{"formula": "AgCuFr2Te4Ti", "sg": "C222", "xc": "r2SCAN+D3(BJ)", "remark": "doubtful", "hole mass (harmonic mean over directions) [m_e]": 0.983}
{"formula": "AgZn2AlS4", "sg": "I-42m", "xc": "DFT-r2SCAN", "hole mass (harmonic mean over directions) [m_e]": 0.708}
{"formula": "SrMg2As2O8", "sg": "R-3", "xc": "DFT-PBEsol", "hole mass (harmonic mean over directions) [m_e]": 2.882, "shear modulus (Hill average) [GPa]": 43.93, "Young's modulus (Hill average) [GPa]": 108.3, "elastic constant C11 [GPa]": 182.6, "elastic constant C12 [GPa]": 69.52}
{"formula": "AsHMgSr", "sg": "P3m1", "xc": "DFT-PBEsol", "remark": "doubtful: it relaxed to a cell whose proportions differ from the given one's by over 8%", "hole mass (harmonic mean over directions) [m_e]": 0.325, "shear modulus (Hill average) [GPa]": 23.77, "Young's modulus (Hill average) [GPa]": 58.38, "elastic constant C11 [GPa]": 109.3, "elastic constant C12 [GPa]": 54.62}
{"formula": "Rb2AgBiCl6", "sg": "Fm-3m", "xc": "DFT (LDA)", "hole mass (harmonic mean over directions) [m_e]": 0.384}
{"formula": "AgS2Y", "sg": "P-421m", "xc": "DFT-PBEsol", "hole mass (harmonic mean over directions) [m_e]": 0.627, "shear modulus (Hill average) [GPa]": 32.90, "Young's modulus (Hill average) [GPa]": 85.47, "elastic constant C11 [GPa]": 112.6, "elastic constant C12 [GPa]": 58.14, "elastic constant C13 [GPa]": 51.17}
{"formula": "chalcopyrite zinc germanium nitride", "xc": "DFT-PBEsol", "hole mass (harmonic mean over directions) [m_e]": 0.406, "shear modulus (Hill average) [GPa]": 97.71, "Young's modulus (Hill average) [GPa]": 248.7, "elastic constant C11 [GPa]": 260.3, "elastic constant C12 [GPa]": 138.5}
{"formula": "SrGa2S4 (strontium thiogallate)", "sg": "I422", "xc": "DFT-PBEsol", "hole mass (harmonic mean over directions) [m_e]": 0.828, "shear modulus (Hill average) [GPa]": 24.04, "Young's modulus (Hill average) [GPa]": 59.74, "elastic constant C11 [GPa]": 60.70, "elastic constant C12 [GPa]": 22.78, "elastic constant C13 [GPa]": 18.95}
{"formula": "Hg3S3TeZn", "sg": "R3m", "xc": "DFT-r2SCAN", "remark": "doubtful: the gap is so narrow that the bands may be inverted", "hole mass (harmonic mean over directions) [m_e]": 0.092}
{"formula": "AlGa5N6", "sg": "R3", "xc": "DFT (LDA)", "hole mass (harmonic mean over directions) [m_e]": 0.500}
{"formula": "defect zinc blende P4Si3", "xc": "LMBJ", "hole mass (harmonic mean over directions) [m_e]": 0.333}
{"formula": "Ca2ISb", "sg": "R-3m", "xc": "DFT-PBEsol", "hole mass (harmonic mean over directions) [m_e]": 0.451, "shear modulus (Hill average) [GPa]": 16.28, "Young's modulus (Hill average) [GPa]": 40.88, "elastic constant C11 [GPa]": 54.14, "elastic constant C12 [GPa]": 18.41}
{"formula": "AgAuBr4", "sg": "C2/c", "xc": "HSE06+D3(BJ)", "hole mass (harmonic mean over directions) [m_e]": 0.877}
{"formula": "MgO6Zn5", "sg": "P31m", "xc": "DFT-PBEsol", "hole mass (harmonic mean over directions) [m_e]": 0.595, "shear modulus (Hill average) [GPa]": 40.91, "Young's modulus (Hill average) [GPa]": 111.8, "elastic constant C11 [GPa]": 198.9, "elastic constant C12 [GPa]": 119.2}
{"formula": "Cd4PbSeTe4", "sg": "R3m", "xc": "PBEsol+D3(BJ)", "hole mass (harmonic mean over directions) [m_e]": 0.291}
{"formula": "CdMn2O6Ti", "sg": "R3", "xc": "N12-SX", "remark": "doubtful", "hole mass (harmonic mean over directions) [m_e]": 1.525}